compound & space group & system & method & remark & result \\
\hline
C$_{2}$H$_{4}$ adsorbed on the Co/Si-terminated CoSi$_{2}$(110) surface & - & - & r2SCAN+rVV10//rev-vdW-DF2 & the same calculation in rev-vdW-DF2 missed its lab check & surface binding energy of the adsorbate, E$_{b}$ (negative if bound) -1.61 eV; formation energy (reference species: CH$_{4}$(g), H$_{2}$(g)) 1.01 eV \\
Cl⁻ production by DEA to gas-phase HfHCl$_{3}$ with HfHCl$_{2}$ as the neutral fragment & - & - & r2SCAN-D4//ωB97X-D3(BJ) & not checked against measurements & minimum energy thermochemically required for the reaction at 0 K 1.85 eV \\
non-crystalline In-Ga oxide of metal composition In:Ga = 1:1 & - & Ga atom (bonded to 4 O at 1.82 to 1.88 Å), pristine, quenched model 1 & HSE06 on r2SCAN geometries & such values missed their lab check; a learned potential made the glass & quadrupole interaction constant C_Q of the ⁷¹Ga nucleus 11.7 MHz \\
pristine Ir(111) & - & Cl atom (bonded to 3 Ir of the surface) of reacted InCl3 (split into Cl2In (on Ir) and Cl (on Ir)), adsorbed at an areal density of 0.98/nm² & PBEsol ΔSCF on r2SCAN+rVV10 geometries & not checked against measurements; other products may be lower & BE(Cl 2p3/2) + Φ(adsorbate-free surface) − BE(Cl 2p3/2, Cl bonded to In in InCl$_{3}$ gas) -1.44 eV \\
the gas-phase dissociative electron attachment e⁻ + Ta(OEt)5 → Ta(OEt)4⁻ + OEt & - & - & ωB97M-V//ωB97X-D3(BJ) & not checked against measurements; a structure keeps a stray imaginary mode & minimum energy thermochemically required for the reaction at 0 K 3.66 eV \\
diamond cubic silicon & Fd-3m, No. 227 & substitutional gold dopant neighboring hydrogen at an interstitial site, overall spin moment 1 μB when the defect charge is -1, 0 μB when it is -2 & DD-r2SCAN & - & (1-/2-) thermodynamic transition level above the valence band edge 1.02 eV; (1-/2-) thermodynamic transition level below the conduction band edge 0.13 eV \\
amorphous In-Ga-Zn oxide (In:Ga:Zn = 3:1:2) & - & O atom (bonded to 3 In and 1 Zn; 3.43 Å from the defect) at an O vacancy (charge 0; the missing O was bonded to 3 In and 1 Zn; nearest metals Zn at 1.5 Å, In at 2.0 Å, In at 2.4 Å, In at 2.7 Å and In at 3.4 Å) & LAK on r2SCAN geometries & such values missed their lab check; a learned potential made the glass; includes a lasting rearrangement of the glass & NQCC C_Q for ¹⁷O -1.46 MHz \\
zinc blende GeSi & F-43m, No. 216 & tungsten substitutional on silicon, μ$_{i}$ = μ$_{i}$(pure element) for every species & r2SCAN with HSE06 band edges & not checked against measurements & formation energy ΔE$_{f}$ with the Fermi level at the center of the bandgap 3.60 eV; defect charge state q (E$_{F}$ at midgap) 0.00 e \\
monoclinic gallium oxide & - & chromium substitutional on gallium, charge +1, spin 1, on the Ga site with 6 O at a mean 2.00 Å, about Cs symmetry, nucleus: O with 1 Cr at 1.85 Å and 2 Ga at 1.89 Å, 1.85 Å from the atom with the most spin & r2SCAN on HSE06 geometries & in a test radical the isotropic part was over 25% off the all-electron value & ¹⁷O Fermi contact term 6.79 MHz; oxygen-17 anisotropic hyperfine constant b, defined by A∥ = a + 2b 5.77 MHz \\
amorphous Si$_{3}$N$_{4}$ with surface densities of 4.3 NH$_{2}$ and 4.3 NH per nm² & - & tricarbonyl(trimethylenemethane)ruthenium adsorbed on a full inhibitor layer of benzoic acid (bound by PhCOOH + NH2* → C7H5O2* + NH3; 4.3 per nm²), cell footprint 1.16 nm² & transition-state theory on optB88-vdW//r2SCAN+rVV10 & not checked against measurements; one patch of a glass that a learned potential made; the slab has a lower form; with estimated vibrations & log10 of the molecular desorption rate constant in s⁻¹ at 150 °C 10.8; log10 of the molecular desorption rate constant in s⁻¹ at 250 °C 12.1; log10 of the molecular desorption rate constant in s⁻¹ at 350 °C 13.0 \\
Ti(0001) with 0.8 F per nm² on its terrace & - & etch step *TiF2 + *F → TiF3(g) (the Ti is an adatom, and takes F from the terrace), 1.19 nm² cell & RPBE//r2SCAN+rVV10 & not checked against measurements; its electronic state is in doubt; r2SCAN+rVV10's magnetism here may be an artefact & surface reaction energy before product desorption 0.53 eV \\
atomic H adsorbed on fluorinated anatase TiO2(101), with 5.2 terminal F and 5.2 bridging F per nm² & - & areal density of adsorbates: 0.86 nm⁻² & RPBE-D3//r2SCAN+rVV10 & not checked against measurements; a self-trapped state could be lower; the gap nearly closes, so it's sensitive to the cell and method & adsorption energy, negative when adsorption is favourable -2.25 eV; binding energy relative to ½ H$_{2}$ (negative = more stable than ½ H$_{2}$) 0.04 eV \\
V_O in a-Ga-Zn-O (Ga:Zn = 1:2) & - & averaged across samples & HSE06 (relaxed in HSE06) + transition-state theory with r2SCAN prefactors & a learned potential made the glass; not checked against measurements & Arrhenius activation energy of the defect diffusivity (q = +2, 100–400 °C) 1.53 eV \\
dissociative electron attachment to gas-phase SO$_{2}$F yielding SOF⁻ + O & - & - & CCSD(T)//ωB97X-D3(BJ) & not checked against measurements & minimum energy thermochemically required for the reaction at 0 K 2.26 eV \\
a shorted capacitor of wurtzite Ga0.67Sc0.33N (0001) between Nb-ended NbN(111) electrodes & - & 8 cation planes thick, ordered alloy with zigzag chains of the rarer cation, rock-salt NbN strained to fit the film, abrupt single-domain model & r2SCAN+rVV10 & not checked against measurements & mean bulk cation–anion polar displacement along the out-of-plane direction 0.58 Å \\
w-AlN:La with La at 25% of cation sites, located in every other (0001) cation plane & - & Al$_{36}$La$_{12}$N$_{48}$ supercell, zero stress & r2SCAN+rVV10 & this method missed its lab check & electromechanical coupling coefficient k_t² 1.5 % \\
Ge(100)-(2×1) with H-Ge-Ge-H dimers versus OH-terminated amorphous SiO$_{2}$ (4.1 groups/nm²) & - & initial uptake of GeCl4 with no inhibitor, precursor gas at 10 Pa & transition-state theory on r2SCAN+rVV10 (no better than guessing on published processes) & this method missed its lab check on sticking probabilities; first steps on ideal surfaces, not a film's selectivity; one patch of a glass that a learned potential made; the limits are for a further step that takes 1 s or no time; the reference surface relaxed to a lower form; the slab has a lower form; this approach missed its lab check on selectivity; uptake on H-terminated Ge is rough; uptake on SiO2 may be too high & lower bound for the base-10 logarithm of the ratio of uptake rates on H-passivated Ge versus SiO$_{2}$ at 400 °C -4.2; lower bound for the base-10 logarithm of the ratio of uptake rates on H-passivated Ge versus SiO$_{2}$ at 500 °C -5.1; lower bound for the base-10 logarithm of the ratio of uptake rates on H-passivated Ge versus SiO$_{2}$ at 600 °C -5.8; upper limit of the log10 uptake rate ratio, H-terminated Ge vs. SiO$_{2}$, at 400 °C -2.1; upper limit of the log10 uptake rate ratio, H-terminated Ge vs. SiO$_{2}$, at 500 °C -1.7; upper limit of the log10 uptake rate ratio, H-terminated Ge vs. SiO$_{2}$, at 600 °C -1.4 \\
gaseous ZrCpCl2⁺ & - & cation of: dichloro(cyclopentadienyl)zirconium & ωB97M-V//ωB97X-D3(BJ) & - & 2S+1 (ground state) 1 \\
Mg and Si co-doped wurtzite GaN (4.17% and 4.17% of cation sites, respectively) & - & zero pressure, one Ga$_{44}$Mg$_{2}$Si$_{2}$N$_{48}$ SQS, single-domain state & r2SCAN+rVV10 & not checked against measurements & elastic stiffness constant C$_{11}$ 360 GPa; elastic stiffness constant C$_{12}$ 135 GPa; elastic stiffness constant C$_{13}$ 98 GPa; elastic stiffness constant C$_{33}$ 396 GPa; elastic stiffness constant C$_{44}$ 96 GPa \\
bixbyite indium oxide & - & nickel substitutional on indium, charge -1, spin 1, on the In site with 6 O at a mean 2.18 Å, about S6 symmetry, nucleus: Ni with 6 O at 2.15 Å, part of the defect and with the most spin & HSE & transition-metal guests' couplings missed their lab check; the orbital term is left out, and may be large & ⁶¹Ni anisotropic hyperfine coupling (A$_{∥}$ − A$_{iso}$)/2 6.83 MHz \\
vanadium disilicide (VSi$_{2}$) & P6$_{2}$22, No. 180 & (10-10)-oriented surface, outer planes as cut: Si/Si2/V/Si2 at depths of 0.0/0.6/1.3/1.9 Å & optB88-vdW//rev-vdW-DF2 & not checked against measurements & surface energy γ (at mid-range chemical potentials) 2.3 J/m² \\
amorphous SiCN:H with a hydrogen content of 39 at.% (simulation cell Si$_{36}$N$_{22}$C$_{28}$H$_{54}$) & - & reaction Si-C + HF → Si-F + H-C of one molecule with one Si-C bond, site selected as typical, Si–C distance 1.89 Å, first shell of 3 N and 1 C for the attacked Si, 2 H and 2 Si for the leaving C, Si–C–neighbor angles 107°, 110°, 115° & r2SCAN on r2SCAN+rVV10 geometries & the same calculation in r2SCAN+rVV10 missed its lab check on reaction energies; the glass is a bond-switching model & reaction energy relative to the gas-phase molecule and the pristine glass (negative = exothermic) -0.41 eV \\
F on O's site in amorphous In-Ga-Zn oxide (In:Ga:Zn = 3:2:1) & - & - & HSE & a learned potential made the glass; not checked against measurements; some of its traps are shallow in r2SCAN, and may ionise in a larger cell & standard deviation of the (+1/-1) charge transition level over sites 0.29 eV \\
the gas-phase dissociative ionization e⁻ + VOCl → VCl + O⁺ + 2 e⁻ & - & - & B2GP-PLYP-D3(BJ)//ωB97X-D3(BJ) & not checked against measurements & minimum energy thermochemically required for the reaction at 0 K 20.34 eV \\
monoclinic ZrO2 & P21/c & Cl on O's site next to N on O's site, in its lowest form at each charge & r²SCAN & not checked against measurements & relaxation volume in charge state -1 with the Fermi level at the valence band maximum 6.4 Å^3; relaxation volume at charge -1, Fermi level at the bottom of the conduction band 6.2 Å^3 \\
single adatom of Ru on the W(110) substrate capped with one pseudomorphic Au layer & - & - & transition-state theory on RPBE with r2SCAN+rVV10's prefactor & not checked against measurements; the added element's arrangement is assumed; the prefactor is assumed, and may be tenfold off & site-exchange rate per path with a top-layer atom, 25 °C 2.2e+07 s⁻¹; site-exchange rate per path with a top-layer atom, 100 °C 2.3e+08 s⁻¹; site-exchange rate per path with a top-layer atom, 250 °C 3.3e+09 s⁻¹; site-exchange rate per path with a top-layer atom, 400 °C 1.4e+10 s⁻¹ \\
bare In$_{0.5}$Ga$_{0.5}$As(110) surface & - & etch step HBr(g) → Br (on 1 Ga) + H (on 1 As) (HBr splitting its H-Br bond, starting over Ga and As), simulation cell with a 1.46 nm² cross-section parallel to the surface & r2SCAN+rVV10 & not checked against measurements; the alloy is an ordered stand-in & adsorption energy before reaction (negative if bound) -0.39 eV; energy of the product relative to the separated reactants -1.28 eV; reaction energy ΔE for the same dissociation step (most stable product found relative to the isolated reactants, possibly bonded differently than in the equation) -1.47 eV \\
F interstitial in amorphous In-Ga-Zn-O (In:Ga:Zn = 5:1:3) & - & mean across sites, E$_{F}$ at CBM, reservoir ½F$_{2}$ & DD-PBE0 & a learned potential made the glass; not checked against measurements & defect formation energy E^f[X^q] for q = -1 -3.16 eV \\
bare Ru(0001) surface & - & reaction RuCpEt(CO)2 → C9H9O2Ru* + H* (by C-H scission; RuCpEt(CO)2 = dicarbonyl(cyclopentadienyl)(ethyl)ruthenium) at a full inhibitor layer of butanethiol (bound by BuSH → C4H9S* + ½ H2; 5.7 per nm²), less one molecule per cell,, 1.57 nm² surface unit cell, gas-phase pressure of 10 Pa & transition-state theory on r2SCAN+rVV10 & not checked against measurements; an unconfirmed saddle; with estimated vibrations & Arrhenius activation energy at 250 °C, relative to the adsorbed state 1.11 eV; log10(ν / s⁻¹) of the reaction out of the adsorbed state at 250 °C 11.0; log10 of the surface reaction rate constant relative to the adsorbed state, k in s⁻¹, T = 250 °C 0.4; log k$_{b}$ (base 10, backward reaction, s⁻¹) at 250 °C 5.5; base-10 logarithm of the reactive sticking coefficient, 250 °C -12.8 \\
α-cristobalite SiO$_{2}$(101) surface with 4.9 Cl atoms per nm² & - & recoil ejection of Cl from the surface, 5.918 eV Cl recoil perpendicular to and away from the surface, outermost site, 1 Cl–Si surface bond, cell area 1.63 nm², 0 K, one run & r2SCAN molecular dynamics & - & restoring force on Cl at 9.56 fs 3.44 eV/Å; restoring force on Cl at 21.3 fs 3.06 eV/Å; restoring force on Cl at 36.59 fs 2.32 eV/Å; restoring force on Cl at 54.59 fs 1.13 eV/Å; restoring force on Cl at 84.59 fs 0.53 eV/Å \\
face-centered cubic barium & - & geometry optimized at the r²SCAN level & PBEsol + Boltzmann transport with a constant mean free path & the same calculation in r2SCAN missed its lab check; the lattice has imaginary phonons at 295 K in one or more functionals & apparent Hall density at T = 295 K based on the magnitude of the average R$_{H}$ 0.437 ×10²² cm⁻³; Hall mobility μ$_{H}$ at 295 K per nanometer of mean free path 4.84 cm² V⁻¹ s⁻¹ \\
Pb interstitial in a-SiO$_{2}$ & - & E$_{F}$ = E$_{CBM}$ − E$_{g}$/2 & r²SCAN & not checked against measurements; a learned potential made the glass & thermodynamically stable charge state 1 e \\